Calculated properties

Q: What does harmonic transition-state theory on r2SCAN+rVV10//rev-vdW-DF2 give for the elementary step CCHCH2CHCCCH2CO* + * → CH2CCCHCH2CHC* + CO* on Ir(111) (remark: the same calculation in rev-vdW-DF2 missed its lab check on barriers)?
A: The 200 °C forward rate constant, log10(k/s⁻¹) is 5.1, the 300 °C forward rate constant, log10(k/s⁻¹) is 6.6, the 400 °C forward rate constant, log10(k/s⁻¹) is 7.7 and the log10 of the reverse rate constant in s⁻¹ at 300 °C, per site at unit coverages is 0.1.

Q: What does harmonic transition-state theory on optB88-vdW//rev-vdW-DF2 give for the reaction Si3H8* + F* → SiH3SiH2SiH2* + HF* on Si-terminated TaSi2(10-12) (remark: the same calculation in rev-vdW-DF2 missed its lab check on barriers; a lower path, on which other bonds change too, may exist; only an estimate, as no saddle converged)?
A: The log10(kf/s⁻¹) at 200 °C, per site at unit coverages is -5.9, the log10(kf/s⁻¹) at 300 °C, per site at unit coverages is -2.5, the log10(kf/s⁻¹) at 400 °C, per site at unit coverages is -0.1 and the log10 of the reverse rate constant in s⁻¹ at 300 °C, per site at unit coverages is 1.9.

Q: What does harmonic transition-state theory on optB88-vdW//rev-vdW-DF2 give for on Ru(10-11), the step Ru(CH3C(CH2)CC(CH2)CH3)(a) → Ru(a) + CH3C(CH2)CC(CH2)CH3(a) (remark: the same calculation in rev-vdW-DF2 missed its lab check on barriers; only an estimate, as no saddle converged)?
A: The 200 °C forward rate constant, log10(k/s⁻¹) is 7.0, the 300 °C forward rate constant, log10(k/s⁻¹) is 8.2, the 400 °C forward rate constant, log10(k/s⁻¹) is 9.0 and the log10 of the reverse rate constant in s⁻¹ at 300 °C, per site at unit coverages is 4.6.

Task: estimate the harmonic transition-state theory on optB88-vdW//rev-vdW-DF2 result for the reaction CH3CH2CH2CH3* → CH3CH2CH2CH2* + H* on Co/Si-terminated CoSi(100) (remark: the same calculation in rev-vdW-DF2 missed its lab check on barriers; the barrier may be too low, as DFT didn't follow the whole path).
Answer: 200 °C forward rate constant, log10(k/s⁻¹) 4.1, 300 °C forward rate constant, log10(k/s⁻¹) 5.5, 400 °C forward rate constant, log10(k/s⁻¹) 6.5, log10 of the reverse rate constant in s⁻¹ at 300 °C, per site at unit coverages 7.3 and log10 of the reaction probability per gas-surface collision at 300 °C -4.9

Q: What does harmonic transition-state theory on r2SCAN+rVV10//rev-vdW-DF2 give for Al(CH3)2Cl2(a) → Al(CH3)2Cl(a) + Cl(a) on the Al-terminated (110) face of Al3Ta (remark: the same calculation in rev-vdW-DF2 missed its lab check on barriers; an earlier saddle may be higher)?
A: The 200 °C forward rate constant, log10(k/s⁻¹) is 6.3, the 300 °C forward rate constant, log10(k/s⁻¹) is 7.5, the 400 °C forward rate constant, log10(k/s⁻¹) is 8.3 and the log10 of the reverse rate constant in s⁻¹ at 300 °C, per site at unit coverages is 5.2.

Q: What does harmonic transition-state theory on RPBE//rev-vdW-DF2 give for the reaction Ti(CH3CH(CH3)O)4(NH)* → Ti(CH3CH(CH3)O)3(NH)* + CH3CH(CH3)O* on N/Ti-terminated TiN(100)?
A: The 200 °C forward rate constant, log10(k/s⁻¹) is 4.1, the 300 °C forward rate constant, log10(k/s⁻¹) is 5.6, the 400 °C forward rate constant, log10(k/s⁻¹) is 6.7 and the log10 of the reverse rate constant in s⁻¹ at 300 °C, per site at unit coverages is 3.0.

Task: estimate the harmonic transition-state theory on RPBE//rev-vdW-DF2 result for the reaction Ni(CH2CHCH2)(Cp)* → Ni(CH2CHCH2)* + (Cp)* on Al/Ni-terminated NiAl(110) precovered with 2.1 CH2CHCH2 per nm² (0.94 nm² cell) (remark: a lower path may have been missed; DFT didn't follow the whole path; may be too fast, as any rise to the separated fragments isn't counted; the reactant is unbound in this method, so this means little).
Answer: 200 °C forward rate constant, log10(k/s⁻¹) -1.6, 300 °C forward rate constant, log10(k/s⁻¹) 1.1 and 400 °C forward rate constant, log10(k/s⁻¹) 3.0

Task: estimate the harmonic transition-state theory on optB88-vdW//rev-vdW-DF2 result for the reaction Pt(MeCp)(CH3)2* → Pt(CH3)2* + (MeCp)* on Pt(111) (remark: the same calculation in rev-vdW-DF2 missed its lab check on barriers).
Answer: 200 °C forward rate constant, log10(k/s⁻¹) 11.1, 300 °C forward rate constant, log10(k/s⁻¹) 11.6, 400 °C forward rate constant, log10(k/s⁻¹) 11.9 and log10 of the reverse rate constant in s⁻¹ at 300 °C, per site at unit coverages 7.1

Q: What does harmonic transition-state theory on optB88-vdW//rev-vdW-DF2 give for the reaction MoCl3* → MoCl2* + Cl* on Mo(111) (remark: the same calculation in rev-vdW-DF2 missed its lab check on barriers)?
A: The 200 °C forward rate constant, log10(k/s⁻¹) is 10.5, the 300 °C forward rate constant, log10(k/s⁻¹) is 10.9, the 400 °C forward rate constant, log10(k/s⁻¹) is 11.2 and the log10 of the reverse rate constant in s⁻¹ at 300 °C, per site at unit coverages is 8.8.

Q: What does harmonic transition-state theory on RPBE//rev-vdW-DF2 give for the surface reaction CHCHCHCHCH* → CHCHCCHCH* + H* on the Ni-terminated δ-Ni2Si(100) surface (axes b < a < c)?
A: The 200 °C forward rate constant, log10(k/s⁻¹) is 5.5, the 300 °C forward rate constant, log10(k/s⁻¹) is 6.8, the 400 °C forward rate constant, log10(k/s⁻¹) is 7.8 and the log10 of the reverse rate constant in s⁻¹ at 300 °C, per site at unit coverages is 5.5.

Task: estimate the harmonic transition-state theory on r2SCAN+rVV10//rev-vdW-DF2 result for the reaction Sc(Me-amd)Cp2* + H* → Sc(Me-amd)(Cp)* + CpH* on Al/Sc-terminated Al3Sc(111) (Me-amd: N,N'-dimethylacetamidinate) (remark: the same calculation in rev-vdW-DF2 missed its lab check on barriers; the path may rise further; only an estimate, as no saddle converged).
Answer: log10(kf/s⁻¹) at 200 °C, per site at unit coverages -2.2, log10(kf/s⁻¹) at 300 °C, per site at unit coverages 0.6, log10(kf/s⁻¹) at 400 °C, per site at unit coverages 2.6 and log10 of the reverse rate constant in s⁻¹ at 300 °C, per site at unit coverages -0.1

Q: What does harmonic transition-state theory on RPBE//rev-vdW-DF2 give for the reaction SiBr3* → SiBr2* + Br* on Si-terminated ZrSi2(021) (axes c < a < b) (remark: no saddle was found on the path)?
A: The 200 °C forward rate constant, log10(k/s⁻¹) is 9.4, the 300 °C forward rate constant, log10(k/s⁻¹) is 10.1, the 400 °C forward rate constant, log10(k/s⁻¹) is 10.7 and the log10 of the reverse rate constant in s⁻¹ at 300 °C, per site at unit coverages is 3.1.

Q: What does harmonic transition-state theory on r2SCAN+rVV10//rev-vdW-DF2 give for the reaction Ti(N(CH3)2)* → Ti(CH3NCH2)* + H* on Si/Ti-terminated C54-TiSi2(131) (axes a < b < c) (remark: the same calculation in rev-vdW-DF2 missed its lab check on barriers; the barrier may be too low, as DFT didn't follow the whole path)?
A: The 200 °C forward rate constant, log10(k/s⁻¹) is 7.5, the 300 °C forward rate constant, log10(k/s⁻¹) is 8.4, the 400 °C forward rate constant, log10(k/s⁻¹) is 9.0 and the log10 of the reverse rate constant in s⁻¹ at 300 °C, per site at unit coverages is 10.1.

Q: What does harmonic transition-state theory on optB88-vdW//rev-vdW-DF2 give for the elementary step *SiI → *I + *Si on the Si-terminated tetragonal MoSi2(112) surface (remark: the same calculation in rev-vdW-DF2 missed its lab check on barriers; the surface itself rearranges)?
A: The 200 °C forward rate constant, log10(k/s⁻¹) is 12.0, the 300 °C forward rate constant, log10(k/s⁻¹) is 12.0 and the 400 °C forward rate constant, log10(k/s⁻¹) is 12.0.

Task: estimate the harmonic transition-state theory on rev-vdW-DF2 result for the reaction SiH3SiH2* → SiH3* + SiH2* on Ru/Si-terminated CsCl-type RuSi(110) (remark: this method missed its lab check on barriers; a bond is so stretched that an adsorbate may be little more than its pieces).
Answer: 200 °C forward rate constant, log10(k/s⁻¹) 4.3, 300 °C forward rate constant, log10(k/s⁻¹) 5.9 and 400 °C forward rate constant, log10(k/s⁻¹) 7.1

Q: What does harmonic transition-state theory on r2SCAN+rVV10//rev-vdW-DF2 give for the bond-breaking step that turns adsorbed AlF2I into adsorbed AlFI plus fluorine adatom on Al/Co-terminated CoAl(110) (remark: the same calculation in rev-vdW-DF2 missed its lab check on barriers; a pose with a barely broken bond is lower; the slab's lower magnetic state isn't used)?
A: The 200 °C forward rate constant, log10(k/s⁻¹) is 7.6, the 300 °C forward rate constant, log10(k/s⁻¹) is 8.5 and the 400 °C forward rate constant, log10(k/s⁻¹) is 9.2.

Q: What does harmonic transition-state theory on RPBE//rev-vdW-DF2 give for SiHOH(a) → OH(a) + SiH(a) at the Si-terminated WSi2(112) surface, tetragonal polymorph?
A: The 200 °C forward rate constant, log10(k/s⁻¹) is 8.2, the 300 °C forward rate constant, log10(k/s⁻¹) is 9.0 and the 400 °C forward rate constant, log10(k/s⁻¹) is 9.5.

Q: What does harmonic transition-state theory on optB88-vdW//rev-vdW-DF2 give for the surface reaction Ta(CH3)3(NH3)Cl2* → Ta(CH3)3Cl2* + NH3* on the N termination of ε-phase TaN(10-11) (remark: the same calculation in rev-vdW-DF2 missed its lab check on barriers; the barrier may be far too high, as the path may not begin at the reactant's lowest pose)?
A: The 200 °C forward rate constant, log10(k/s⁻¹) is 4.1, the 300 °C forward rate constant, log10(k/s⁻¹) is 5.9, the 400 °C forward rate constant, log10(k/s⁻¹) is 7.2 and the log10 of the reverse rate constant in s⁻¹ at 300 °C, per site at unit coverages is -4.9.

Q: What does harmonic transition-state theory on RPBE//rev-vdW-DF2 give for the elementary step CH3NHCH* → CH3NHC* + H* on the Si-terminated (011) surface of MnP-type RhSi (axes b < a < c)?
A: The 200 °C forward rate constant, log10(k/s⁻¹) is -1.6, the 300 °C forward rate constant, log10(k/s⁻¹) is 1.0, the 400 °C forward rate constant, log10(k/s⁻¹) is 2.8 and the log10 of the reverse rate constant in s⁻¹ at 300 °C, per site at unit coverages is 5.9.

Q: What does harmonic transition-state theory on optB88-vdW//rev-vdW-DF2 give for the surface reaction SiHCl3* → SiCl3* + H* on the Si-terminated IrSi(011) surface (axes b < a < c) (remark: the same calculation in rev-vdW-DF2 missed its lab check on barriers)?
A: The 200 °C forward rate constant, log10(k/s⁻¹) is 11.2, the 300 °C forward rate constant, log10(k/s⁻¹) is 11.3, the 400 °C forward rate constant, log10(k/s⁻¹) is 11.4, the log10 of the reverse rate constant in s⁻¹ at 300 °C, per site at unit coverages is 1.2 and the log10 of the reaction probability per gas-surface collision at 300 °C is -0.3.

Task: estimate the harmonic transition-state theory on rev-vdW-DF2 result for scission of surface-bound Rh(C2H5)(PF3)2 into surface-bound Rh(PF3)2 and C2H5 on the Al/Rh termination of RhAl(110) (remark: this method missed its lab check on barriers).
Answer: 200 °C forward rate constant, log10(k/s⁻¹) 9.6, 300 °C forward rate constant, log10(k/s⁻¹) 10.1, 400 °C forward rate constant, log10(k/s⁻¹) 10.5 and log10 of the reverse rate constant in s⁻¹ at 300 °C, per site at unit coverages 5.9

Task: estimate the harmonic transition-state theory on optB88-vdW//rev-vdW-DF2 result for the reaction Rh(acac)(cod)* → Rh(cod)* + acac* on Rh(111) precovered with 5.1 H per nm² (1.57 nm² cell, acac: acetylacetonate, cod: 1,5-cyclooctadiene) (remark: the same calculation in rev-vdW-DF2 missed its lab check on clean surfaces' barriers; DFT didn't follow the whole path; an earlier saddle may be higher; may be too fast, as any rise to the separated fragments isn't counted).
Answer: 200 °C forward rate constant, log10(k/s⁻¹) 10.0, 300 °C forward rate constant, log10(k/s⁻¹) 10.7, 400 °C forward rate constant, log10(k/s⁻¹) 11.1 and base-10 logarithm of the reaction probability per incident gas molecule at 300 °C, if not blocked by the layer 0.0

Task: estimate the harmonic transition-state theory on r2SCAN+rVV10//rev-vdW-DF2 result for the reaction Al(dmap)I* → AlI* + dmap* on Al-terminated θ-CuAl2(001) (dmap: 1-dimethylamino-2-propoxide) (remark: the same calculation in rev-vdW-DF2 missed its lab check on barriers; DFT didn't follow the whole path).
Answer: 200 °C forward rate constant, log10(k/s⁻¹) 0.1, 300 °C forward rate constant, log10(k/s⁻¹) 2.4, 400 °C forward rate constant, log10(k/s⁻¹) 3.9 and log10 of the reverse rate constant in s⁻¹ at 300 °C, per site at unit coverages 4.2

Q: What does harmonic transition-state theory on optB88-vdW//rev-vdW-DF2 give for the reaction tmeda* → CH3N(CH3)CH2CHN(CH3)CH3* + H* on Ni/Si-terminated NiSi(010) (axes b < a < c) (tmeda: tetramethylethylenediamine) (remark: the same calculation in rev-vdW-DF2 missed its lab check on barriers)?
A: The 200 °C forward rate constant, log10(k/s⁻¹) is 4.2, the 300 °C forward rate constant, log10(k/s⁻¹) is 5.9, the 400 °C forward rate constant, log10(k/s⁻¹) is 7.2, the log10 of the reverse rate constant in s⁻¹ at 300 °C, per site at unit coverages is -1.1 and the log10 of the reaction probability per gas-surface collision at 300 °C is -0.6.

Q: What does harmonic transition-state theory on r2SCAN+rVV10//rev-vdW-DF2 give for the loss of one H atom from adsorbed CHCHCHCHCHO to the Co(0001) surface, leaving CHCHCHCHCO* and H* (remark: the same calculation in rev-vdW-DF2 missed its lab check on barriers; its magnetic state may differ from rev-vdW-DF2's)?
A: The 200 °C forward rate constant, log10(k/s⁻¹) is 9.6, the 300 °C forward rate constant, log10(k/s⁻¹) is 10.2, the 400 °C forward rate constant, log10(k/s⁻¹) is 10.7 and the log10 of the reverse rate constant in s⁻¹ at 300 °C, per site at unit coverages is 10.2.

Task: estimate the harmonic transition-state theory on rev-vdW-DF2 result for the surface reaction CHC(ads) → CH(ads) + C(ads) on aluminum-terminated γ-TiAl(110) (remark: this method missed its lab check on barriers).
Answer: 200 °C forward rate constant, log10(k/s⁻¹) 4.2, 300 °C forward rate constant, log10(k/s⁻¹) 5.8, 400 °C forward rate constant, log10(k/s⁻¹) 6.9 and log10 of the reverse rate constant in s⁻¹ at 300 °C, per site at unit coverages 3.9

Task: estimate the harmonic transition-state theory on r2SCAN+rVV10//rev-vdW-DF2 result for MoCl3* decomposition to MoCl2* + Cl* over Mo/N-terminated β-Mo2N(001) (remark: the same calculation in rev-vdW-DF2 missed its lab check on barriers).
Answer: 200 °C forward rate constant, log10(k/s⁻¹) 12.3, 300 °C forward rate constant, log10(k/s⁻¹) 12.3, 400 °C forward rate constant, log10(k/s⁻¹) 12.3 and log10 of the reverse rate constant in s⁻¹ at 300 °C, per site at unit coverages 9.3

Task: estimate the harmonic transition-state theory on r2SCAN+rVV10//rev-vdW-DF2 result for the Al(C2H5)3Cl + RuCl(CO)3 → Al(C2H5)2Cl + Ru(C2H5)Cl(CO)3 reaction with all species adsorbed on Al-terminated RuAl(100) (remark: the same calculation in rev-vdW-DF2 missed its lab check on barriers; a pose with a barely broken bond is lower; the barrier may be too low, as DFT didn't follow the whole path; the barrier may be far too high, as the path may not begin at the reactant's lowest pose; an earlier saddle may be higher).
Answer: log10(kf/s⁻¹) at 200 °C, per site at unit coverages -13.0, log10(kf/s⁻¹) at 300 °C, per site at unit coverages -8.3 and log10(kf/s⁻¹) at 400 °C, per site at unit coverages -5.0